GeSc2Te4, I incorporated on the Te sublattice (I(Te)) (6-fold site) in a sheet, 1 in 16 / DFT-PBEsol / unit cell dimension a: 4.109 Å / vertical height h between the lowest and highest atoms: 10.54 Å / average of the 6 shortest interatomic distances from the doping site: 3.101 Å / areal strain based on area per atom: 0.009 %
B2NP in #160 / DFT-PBEsol (remark: doubtful: the gap is so narrow that the bands may be crossed or inverted) / theoretical minimum vertical band gap: 1.324 eV
tungsten telluride in #160, nanosheet, 3 layers / PBE0@PBE / theoretical minimum vertical band gap: 2.052 eV
HfNbCN in #160, neutral Hf-site vacancy (V(Hf)), 28-atom cell, from the pure elements / LAK (remark: doubtful: it includes the strain energy of another functional's geometry) / defect formation enthalpy ΔHf: 3.32 eV
NbW in Cmmm, (100) surface, 6.4 Å film / DFT-PBEsol / ⟨dNN⟩: 2.643 Å / slab thickness d between the centres of the outermost atoms: 4.769 Å / minimum atomic pair distance r_min: 2.606 Å
WMo3C4 in Pmm2, neutral Mo vacancy (site 2 of 2), 32-atom cell, from the pure elements / revPBE (remark: doubtful: it includes the strain energy of another functional's geometry) / defect formation enthalpy ΔHf: 5.90 eV
rock-salt HfC in Fm-3m, neutral B interstitial, 32-atom cell / DFT (r2SCAN) / maximum displacement of a host atom from its unrelaxed position: 0.240 Å
4H-germanium, neutral interstitial Ge (Ge(i)), 32-atom cell / hybrid DFT (HSE06) (remark: doubtful: the moment doesn't fit the electron count, so bands are partly filled on this k-mesh) / theoretical energy separation between the highest filled and lowest empty states: 0.000 eV / net spin magnetic moment per cell: 0.943 μ_B / largest on-site spin moment: 0.140 μ_B